[LC-ωPBE-D3(BJ)/SMD//B3LYP-D4] the aqueous cleavage of the Si-Ge bond of Si(OH)2F-GeH3 (a cluster model of SiGe) by HF2⁻, 3 further explicit waters, etchant at 1 mol/L, associative path (remark: this method missed its lab check; the change with temperature is unreliable; ωB97M-V's barriers for Ge and SiGe are far above those from measured etch rates): log10 of the per-bond transition state theory rate in s⁻¹ at 80 °C in 1 M etchant = 1.2